Computed values

When the (3 3 -1) monoclinic Mg3 S2 Se1 surface (space group Cc, no. 9) is calculated with r²SCAN, the surface energy is 0.63 J/m^2.

When B2 ScAl (space group Pm-3m) is calculated with r²SCAN, the D<sub>calc</sub> is 3.12 g/cc, the formation energy ΔE<sub>cp</sub> relative to the most competing phases is 6 meV per atom, the cohesive energy (E<sub>coh</sub>) is 4.28 eV atom⁻¹ and the total DOS at the Fermi energy is 0.36 per eV per atom.

We ran Boltzmann equation in r²SCAN on pyrochlore Y<sub>2</sub>Ti<sub>2</sub>O<sub>7</sub> (space group Fd-3m, no. 227) (temperature: 300) and found that its average phonon broadening relative to mode frequency at room temperature from the BTE with the r2SCAN functional is 17.37 %.

When the (0 0 1) triclinic Fe3 Ga2 Mn4 surface (space group P-1, no. 2) is calculated with r²SCAN, the surface energy is 1.83 J/m^2.

When rhombohedral Mg1 Si5 Sn18 Zr30 (space group R-3m, no. 166) is calculated with r²SCAN, the shear modulus is 75 GPa and the Young's modulus (Y) is 185 GPa.

We ran r²SCANh on tetragonal Ag23 Cu1 O32 P8 (space group I-4, no. 82) and found that its volume per atom is 13.5 A^3/atom.

We ran r²SCAN on the (10-10) hexagonal Pb3 Te1 Zr5 surface (space group P6<sub>3</sub>/mcm, no. 193) (remark: on the Zr side of (10−10), with the saddle 0.49 eV below the gas) and found that its r²SCAN barrier height E<sub>b</sub> for dissociative chemisorption of gaseous H<sub>2</sub> is 0 eV.

When the (0 2 1) monoclinic In15 O40 Pb8 Sc1 surface (space group Cm, no. 8) is calculated with r²SCAN, the surface energy is 0.76 J/m^2.

We ran r²SCAN on triclinic K1 Li1 O7 S2 (space group P-1, no. 2) and found that its calculated smallest direct gap is 6.51 eV.

We ran HSE06 on orthorhombic Ba4 Fe1 O8 Pa1 (space group Cmmm, no. 65) and found that its calculated smallest direct gap is 3.45 eV.

When orthorhombic Li2 Rb2 Se4 Zr1 (space group C222, no. 21) is calculated with r²SCAN+rVV10, the shear modulus is 12 GPa and the Young's modulus (Y) is 29 GPa.

When monoclinic Cr3 K1 S5 (space group C2/m, no. 12) is calculated with r²SCAN+rVV10, the formation enthalpy is -1.20 eV atom⁻¹.

We ran r²SCAN on a dilute Na dopant in tetragonal Si1 Ti2 (space group I4/mcm, no. 140) and found that its solution energy of Na relative to its pure element is 3.62 eV, its enthalpy of dissolution per Na atom at saturation is 3.62 eV and its misfit volume of Na is 9.4 Å³.

We ran r²SCAN on an interstitial N atom (N<sub>i</sub>) in cubic Si3 Y4 (space group I-43d, no. 220) and found that its N binding energy (one added atom) is 1.01 eV, its volume occupied by a single inserted N atom is 5.7 Å³ and its change in total cell magnetisation on addition of one nitrogen atom is 0.00 μB.

We ran HSE06 on sulvanite Cu<sub>3</sub>TaS<sub>4</sub> and found that its volume per atom is 21.7 A^3/atom.

We ran r²SCAN+rVV10 on Ce3CuSi2 (space group Pnma) (remark: the magnetic order is undecided) and found that its largest site-resolved magnetic moment is 0.80 μB, its magnetization is 0.14 T, its magnitude of the spin polarization at the Fermi level is 49 % and its lowest energy among non-FM spin configurations, referenced to FM is 0.0 meV per magnetic atom.

We ran r²SCAN on tetragonal Cd2 Pm1 Sn1 (space group P4/mmm, no. 123) (remark: 4f moments left out) and found that its net magnetization is 0.00 μ_B/atom.

We ran r²SCAN on trigonal Ba24 Hf5 Mo1 O36 (space group P-3, no. 147) and found that its formation enthalpy is -3.05 eV atom⁻¹.

When FeB31N32 (space group Imm2) is calculated with vdW-DF3-opt2, the volume per atom is 9.0 A^3/atom.

We ran r²SCAN on the (101) surface of BaPd2Zn2 (space group Fddd) and found that its surface energy is 0.77 J/m^2.

We ran r²SCAN+rVV10 on the (1 0 1) tetragonal Be1 In2 Se4 surface (space group I-42m, no. 121) and found that its surface energy is 0.65 J/m^2.

We ran G0W0 with spin-orbit coupling on monoclinic O6 Se2 Sr1 Zn1 (space group P2<sub>1</sub>/c, no. 14) and found that its calculated VBM–CBM gap is 7.17 eV.

When chalcopyrite CuAlSe<sub>2</sub> (space group I-42d, no. 122) is calculated with the study of doping limits (r²SCAN+rVV10, against HSE06's band edges), the p-type dopability limit above the valence band edge is -0.33 eV and the n-type Fermi-level limit below E<sub>C</sub> is 1.23 eV.

When the (1 0 -1) τ1-Fe<sub>3</sub>Al<sub>3</sub>Si<sub>2</sub> surface is calculated with RPBE (remark: on (10−1), next to Al, Fe and Si), the dissociative adsorption barrier of gas-phase N<sub>2</sub> (RPBE) is 1.02 eV, the DFT-RPBE N<sub>2</sub> dissociation barrier relative to the adsorbed molecule is 1.89 eV and the N<sub>2</sub> dissociation TS energy (RPBE) is 1.02 eV.

We ran r²SCAN on the (1 0 0) monoclinic B1 Se3 Tl1 surface (space group Cc, no. 9) and found that its surface energy is 0.15 J/m^2.

When monoclinic La3 O1 Si2 (space group C2/c, no. 15) is calculated with r²SCAN, the formation enthalpy is -1.50 eV atom⁻¹.

When monoclinic O32 Ti7 Zn16 Zr1 (space group C2/m, no. 12) is calculated with r²SCANh, the formation enthalpy is -2.39 eV atom⁻¹.

We ran a hydrogen-like model (on r²SCAN's band mass) on interstitial Ag in Cu2HgSnS4 (space group I-42m) (remark: a hydrogen-like estimate) and found that its defect donor level below the conduction band edge is 0.00 eV and its depth of the deepest CTL from the closest band edge is 0.00 eV.

We ran LDA on monoclinic Ca2 Ga1 Pt2 (space group C2/c, no. 15) and found that its volume per atom is 20.0 A^3/atom.

We ran an optimally tuned hybrid (PBE-based) on hexagonal Ga1 N3 Sr3 (space group P6<sub>3</sub>/m, no. 176) and found that its tuned fraction of short-range exact exchange is 15.1 % and its second central moment of the Wannier function used in the tuning procedure is 2.19 Å².

We ran r²SCAN on the (21-31) hexagonal Ni1 Pd1 Si1 surface (space group P-62m, no. 189) (no spin) and found that its surface energy is 1.84 J/m^2.

We ran r²SCAN on a dilute Si dopant in orthorhombic Co5 Fe6 Mn1 (space group Cmmm, no. 65) and found that its solution energy of Si relative to its pure element is -0.79 eV, its enthalpy of dissolution per Si atom at saturation is 0.20 eV and its misfit volume of Si is -1.8 Å³.